First-principles data

1. ordered AuCd₀.₅Zn₀.₅ (P4/mmm, tetragonal), optimized from a Cmmm geometry: SCAN (remark: doubtful: it includes the strain energy of another functional's geometry) formation energy -0.21 eV atom⁻¹
2. CoAl₂ (Fm3̄m, cubic): LDA formation energy -0.35 eV atom⁻¹
3. Mg₂Pb₃GeSn₂Se₈ (C2/m, monoclinic): PET-MAD-S 1.6 (machine-learned potential) formation energy -0.68 eV atom⁻¹
4. Ti₄VC₂N₃ (R3m, rhombohedral): AM05 formation energy -1.33 eV atom⁻¹
5. Mn2Ru3Pt2Ni3 (P4/mmm): AM05 (remark: doubtful: it includes the strain energy of another functional's geometry) formation energy 0.07 eV atom⁻¹
6. PbSrInSbO₆ (F4̄3m, cubic): PBEsol formation energy -1.81 eV atom⁻¹
7. HfZrTi2Mn2Ru2 (P-4m2): r2SCAN (remark: doubtful) formation energy -0.38 eV atom⁻¹
8. AuNiS₂ (C2/c, monoclinic): PET-OMat-S (machine-learned potential) formation energy -0.21 eV atom⁻¹